crystal, symmetry, case, functional, remark, result, measured
alpha-alumina, "R-3c, no. 167", "V(O)–C(Al) pair, charge +3, C1 symmetry", DFT (r2SCAN), -, mean distance from C to 3 O neighbours (for the defect's C) 1.292 Å; net spin moment 0 μB, -
"amorphous multicomponent oxide with In, Ga and Zn cations in a mole ratio of 2:1:1", -, "O atom (bonded to 1 Ga and 2 Zn; to 1 In, 1 Ga and 2 Zn without the defect; 3.62 Å from the defect) at an O vacancy (charge +2; the missing O was bonded to 2 In and 1 Ga; nearest metals In at 2.2 Å, Ga at 2.7 Å, Zn at 2.7 Å, In at 2.7 Å and Zn at 3.0 Å)", HSE06 on r2SCAN geometries, such values missed their lab check; a learned potential made the glass, quadrupole coupling C_Q of ¹⁷O -3.94 MHz, -
the aqueous cleavage of the Si-N bond of Si(NH2)2F-NHSiH3 (a cluster model of silicon nitride) by water (helped by NH4⁺), -, "3 further explicit waters, etchant at 1 mol/L, associative path", ωB97M-V/SMD//B3LYP-D4, this method missed its lab check, electronic energy of the sixth intermediate relative to the separated reactants (adduct) -128.7 kJ/mol; electronic energy of the seventh transition state relative to the separated reactants (Si-N breaks) -93.1 kJ/mol; electronic energy of the product complex relative to the separated reactants -147.8 kJ/mol, -
gas-phase reaction HfCp2Cl2 + HOSiH2OSiH2OH → Hf(OSiH2OSiH2OH)Cp2Cl + HCl, -, second reactant: a molecular model of a pair of neighbouring silanols; surface modeled: silica, ωB97X-D3(BJ), -, Hf-Cl distance (reacting bond in the first reactant) 2.41 Å; Hf-Cl Mayer bond order (reacting bond in the first reactant) 1.03; Hirshfeld charge on the Hf in the first reactant 0.51 e; H-O distance (shorter reacting bond in the second reactant) 0.96 Å; H-O Mayer bond order (shorter reacting bond in the second reactant) 0.94; H-O distance (longer reacting bond in the second reactant) 0.97 Å, -
Si(100)-(2×1) with one OH and one H coadsorbed on each dimer in a non-alternating arrangement along the row, -, "Al atom (in AlCl; bonded to Cl, and to 2 O of the surface) of the adsorbed product of the step O-H* + O-AlCl2* → (O)2AlCl* + HCl (earlier: AlCl3 monomer binds at O-H and loses Cl as HCl), coverage 0.85 per nm²", PBEsol ΔSCF on r2SCAN+rVV10 geometries, not checked against measurements; the product may have lower forms, core-level Al 2p3/2 binding-energy shift (relative to Al bonded to 3 Cl in gaseous AlCl3) -2.79 eV, -
CH2CHCHCH2/Mo(110), -, 1.12 nm² cell, optB88-vdW//rev-vdW-DF2, -, mean adsorption energy per adsorbate (negative if bound) (0.9 per nm²) -2.67 eV; mean adsorption energy per adsorbate (negative if bound) (1.8 per nm²) -2.65 eV; mean adsorption energy per adsorbate (negative if bound) (2.7 per nm²) -2.57 eV; mean adsorption energy per adsorbate (negative if bound) (3.6 per nm²) -2.36 eV, -
BHCl2* → BHCl* + Cl* on Rh(211), -, -, RPBE//rev-vdW-DF2, not checked against measurements, reaction energy (each species adsorbed separately) -0.84 eV, -
platinum, "Fm-3m, no. 225", Ag(Pt) defect, DFT-PBEsol, this method missed its lab check, change in formation energy at a hydrostatic volume change of -1.5% 26 meV; change in formation energy at a hydrostatic volume change of +1.5% -28 meV; change in formation energy at -2% biaxial strain in the (111) plane 36 meV; change in formation energy at +2% biaxial strain in the (111) plane -17 meV; change in formation energy at -1% strain under uniaxial stress along [100] 3 meV; change in formation energy at +1% strain under uniaxial stress along [100] -3 meV, -
zinc blende silicon carbide, -, "Cr(Si) defect, charge +2, no free-carrier scattering, 1e20 defects/cm³, 300 K, relaxation-time approximation", PBEsol (partly with r2SCAN force constants) + T-matrix and Boltzmann transport, "the same calculation in r2SCAN missed its lab check on dopants that give free carriers; the defect's scattering is probably a little low; may not be converged in the phonon mesh; from a small supercell, whose images affect the defect strongly", phonon frequency (below which 50% of the heat is carried) 3.4 THz; phonon mean free path (below which 50% of the heat is carried) 860 nm, -
gaseous GaCl3(PMe3)⁺, -, "doublet, cation of: trichloro(trimethylphosphine)gallium", ωB97X-D3(BJ), -, Hirshfeld charge on the Ga atom 0.47 e; Hirshfeld charge on each Cl atom -0.13 e; Hirshfeld charge on the trimethylphosphine ligand 0.92 e; Hirshfeld spin population on the Ga atom 0.06; Hirshfeld spin population on each Cl atom 0.06; Hirshfeld spin population on the trimethylphosphine ligand 0.77, -
low-density non-crystalline InGaZnO4 (mass density 4.75 g/cm³), -, "Ga atom (bonded to 4 O; 3.93 Å from the defect) at an O vacancy (charge +2; the missing O was bonded to 1 In, 1 Ga and 1 Zn; nearest metals In at 2.3 Å, Zn at 2.4 Å, Ga at 2.7 Å, Zn at 2.9 Å and Zn at 3.5 Å)", HSE06 on r2SCAN geometries, such values missed their lab check; a learned potential made the glass; includes a lasting rearrangement of the glass, quadrupole coupling C_Q of ⁷¹Ga -25.9 MHz, -
uncovered (110) face of tungsten, -, "surface W atom (bonded to 10 W, and to O of the adsorbate; level with the adsorbate-free surface's top heavy atom; one of 2 alike) beside intact adsorbed acetone, coverage 0.88 per nm²", RPBE ΔSCF on r2SCAN+rVV10 geometries, "its lab check passed, but had no case like this", "core-level W 4f7/2 binding energy (from the Fermi level, calibrated to one measured line) 31.34 eV; core-level W 4f7/2 binding-energy shift (relative to the substrate's own line) -0.05 eV", -
surface step CH2CHCH* + O* → CH2CHC* + OH* on the (0001) face of ruthenium, -, -, rev-vdW-DF2, this method missed its lab check, activation barrier from the separately adsorbed reactants 1.42 eV, -
"aqueous conversion of [TaO(H3SiO4)(OH)3(H2O)]⁻ (distorted octahedral, singlet, ligand bound by 1 O, protonated at O ×3) to [Ta(H3SiO4)(OH)5]⁻ (octahedral, singlet, ligand bound by 1 O, protonated at O ×3)", -, "balanced by liquid water; ligand, in any protonation state: silicate", r2SCAN-D4/SMD//B3LYP-D4 with no outer waters, not checked against measurements, standard Gibbs energy change at 25 °C -6.6 kJ/mol, -
gaseous NiO2, -, name: nickel dioxide, binary-encounter-Bethe (BEB) theory on Hartree-Fock orbitals with an ωB97M-V threshold, not checked against measurements; Hartree-Fock's electronic state may differ from DFT's; a ground state's spin is unsure, total electron-impact ionization cross section at 12 eV 0.0366 Å²; total electron-impact ionization cross section at 15 eV 0.288 Å²; total electron-impact ionization cross section at 20 eV 1.18 Å²; total electron-impact ionization cross section at 30 eV 2.71 Å²; total electron-impact ionization cross section at 50 eV 4.35 Å²; total electron-impact ionization cross section at 70 eV 5.01 Å², -
wurtzite AlN with Y on 8.33% of the cation sites, -, "(0001) film at -2% biaxial strain, one quasi-random Al44Y4N48 cell", DFT (LDA), the same calculation in r2SCAN+rVV10 missed its lab check, electromechanical coupling kt² 6.0 %, -
"bare α-quartz SiO2(0001), closed by siloxane bridges", -, "reaction SiMe3(NMe2) → SiMe3* + NMe2* (dissociative adsorption), 1.44 nm² cell", RPBE//r2SCAN+rVV10, r2SCAN+rVV10 missed its lab check on barriers; may be largely strain, activation barrier (from the adsorbed state) 4.10 eV; transition-state energy (relative to the separated reactants) 4.47 eV; reverse barrier 0.13 eV; overall barrier (largest rise from any state to a later one) 4.47 eV, -
Mo(NH3)* → Mo(NH2)* + H* on the Mo/N-terminated β-Mo2N(001) surface, -, -, harmonic transition-state theory on r2SCAN+rVV10//rev-vdW-DF2, "the same calculation in rev-vdW-DF2 missed its lab check on barriers; the barrier may be too low, as DFT didn't follow the whole path", "log10 of the forward rate constant in s⁻¹ (200 °C) 5.2; log10 of the forward rate constant in s⁻¹ (300 °C) 6.4; log10 of the forward rate constant in s⁻¹ (400 °C) 7.2; log10 of the backward rate constant in s⁻¹ (300 °C, per site at unit coverages) 0.6", -
reaction ZrFCl3(g) → ZrCl3(g) + F(g), -, -, CCSD(T)//ωB97X-D3(BJ), not checked against measurements, bond dissociation energy at 0 K 6.52 eV, -
"amorphous multicomponent oxide with In, Ga and Zn cations in a mole ratio of 4:1:1", -, "O atom (bonded to 2 In, 1 Ga and 1 Zn; 3.93 Å from the defect) at an O vacancy holding two H (charge 0; as two H on metals; the missing O was bonded to 3 In and 1 Zn; nearest metals In at 2.1 Å, In at 2.1 Å, In at 2.1 Å, In at 3.3 Å and In at 3.8 Å)", HSE06 on r2SCAN geometries, such values missed their lab check; a learned potential made the glass; includes a lasting rearrangement of the glass, quadrupole coupling C_Q of ¹⁷O 2.42 MHz, -
vanadium tetrafluoride, "P21/c, no. 14", -, r2SCAN+rVV10//rev-vdW-DF2, not checked against measurements; has imaginary modes; open d shells are described poorly without a U, formation energy -3.14 eV per atom, formation enthalpy -1343 kJ/mol (298 K)
organosilicate glass (SiCOH) with 25% of the bridging O atoms replaced by CH2 (Si32C16O48H32 supercell), -, "reaction Si-O + HCl → Si-Cl + H-O of one molecule with one Si-O bond, at one 1.62 Å bond picked as typical, with the attacked Si bonded to 4 O, and the leaving O to 2 Si at an angle of 144° to the bond, in the product", r2SCAN+rVV10, the glass is a bond-switching model; the attacked bond doesn't fully break, distance from the attacked Si to the leaving O 2.05 Å; distance from the attacked Si to the molecule's Cl 2.11 Å; distance from the molecule's Cl to the transferred H 3.53 Å; distance from the leaving O to the transferred H 0.99 Å, -
dissociation step c-CH(O)CHCHCHCH(ad) → c-C5H5(ad) + O(ad) on iridium (111), -, -, RPBE//rev-vdW-DF2, -, activation barrier from the adsorbed reactant 1.15 eV, -
free pair of neutral calcium and rhenium atoms, -, "lowest electronic state found, positive if the Re end is positive", scalar-relativistic r2SCAN, -, dipole moment (1.3 Å apart) -0.22 D; dipole moment (1.4 Å apart) -0.93 D; dipole moment (1.5 Å apart) -1.66 D; dipole moment (1.6 Å apart) -2.41 D; dipole moment (1.8 Å apart) -5.52 D; dipole moment (2 Å apart) -5.60 D, -
ferroelectric o-phase (Pca21) Hf0.5Zr0.5O2 (001) layer between two grounded Rh (111) contacts, -, "8 cation planes thick, ordered alloy, fcc Rh strained to fit the film, abrupt single-domain model, polarization counted from cubic fluorite", r2SCAN+rVV10, not checked against measurements, lower principal strain of the electrode to fit the film (positive if tensile) -5.4 %; higher principal strain of the electrode to fit the film (positive if tensile) 3.3 %, -
the gas-phase ion-pair formation e⁻ + InMe2(AsH3) → InMe2⁻ + AsH3⁺ + e⁻, -, -, ωB97M-V//ωB97X-D3(BJ), not checked against measurements, thermochemical threshold energy at 0 K 8.64 eV, -
reaction Al(CH3CH(CH2)CH3)* → Al* + CH3CH(CH2)CH3* on Al-terminated γ-TiAl(110), -, -, optB88-vdW//rev-vdW-DF2, the same calculation in rev-vdW-DF2 missed its lab check, activation barrier from the adsorbed reactant 1.24 eV, -
"V_O defect in a stack of a-Al2O3 sandwiched between TaN(001) electrodes, with added O at an areal density of 4.8 nm⁻²", -, "4.1 Å from the electrode's outer plane at interface 1, in the amorphous Al2O3, at a site bonded to 3 Al, 8.0×10¹³ per cm²", DFT (r2SCAN), one site in one model, "number of Bader electrons that the electrode gains from the defect 0.01; shortest distance across the vacancy, Al-Al 3.03 Å", -
the reaction Al(CH3)2* + RuCl2(CO)3* → Al(CH3)2Cl* + RuCl(CO)3* on Al-terminated RuAl(100), -, -, harmonic transition-state theory on optB88-vdW//rev-vdW-DF2, "the same calculation in rev-vdW-DF2 missed its lab check on barriers; close to its periodic image, so may depend on the cell's size; no saddle, as the path falls straight to the products", "log10 of the forward rate constant in s⁻¹ (200 °C, per site at unit coverages) 13.0; log10 of the forward rate constant in s⁻¹ (300 °C, per site at unit coverages) 13.1; log10 of the forward rate constant in s⁻¹ (400 °C, per site at unit coverages) 13.1; log10 of the backward rate constant in s⁻¹ (300 °C, per site at unit coverages) 4.2", -
an isolated pair of neutral Zn and Zr atoms, -, "lowest electronic state found, spin-unrestricted", scalar-relativistic r2SCAN, -, expectation value of S² (2.2 Å apart) 6.01; expectation value of S² (2.4 Å apart) 6.01; expectation value of S² (2.6 Å apart) 6.01, -
the gas-phase reaction Al(CH3CH(CH3)O)I2 → AlHI2 + CH3C(CH3)O, -, -, r2SCAN-D4//PBE0-D3(BJ), not checked against measurements, reaction enthalpy at 298 K 180.5 kJ/mol, -
CrB-type YSi, Cmcm, -, r2SCAN + spin-orbit coupling, not checked against measurements, ballistic conductance per area (across the (001) plane) 0.693 ×10¹⁵ S/m²; ballistic conductance per area (across the (100) plane) 0.189 ×10¹⁵ S/m²; ballistic conductance per area (across the (010) plane) 0.282 ×10¹⁵ S/m²; ballistic conductance per area (across the (110) plane) 0.208 ×10¹⁵ S/m²; ballistic conductance per area (across the (101) plane) 0.534 ×10¹⁵ S/m²; ballistic conductance per area (across the (011) plane) 0.656 ×10¹⁵ S/m², -